Task: estimate the PBEsol result for Mn substituting for Co in NbIrCo4 in F-43m (1 in 16).
Answer: density of states within about 0.4 eV of the Fermi level 1.316 states/eV per atom, spin polarisation near the Fermi level -39.25 %, net spin moment of the cell 20.63 μB and largest spin moment on one atom 1.943 μB

Task: estimate the AM05 result for C3 Ge6 Si5 in No. 8.
Answer: density of states within about 0.4 eV of the Fermi level 0.079 states/eV per atom

Task: estimate the HSEsol result for N_O in As1 F2 O1 Sb1 Sr2 Ti2 in No. 107 (substituted fraction x = 1/4) (remark: doubtful: the cell isn't fully relaxed).
Answer: density of states within about 0.4 eV of the Fermi level 0.236 states/eV per atom

Task: estimate the LDA result for Si_Sb (site 3 of 3) in As1 In6 Sb5 in No. 2 (substituted fraction x = 1/10).
Answer: density of states within about 0.4 eV of the Fermi level 0.572 states/eV per atom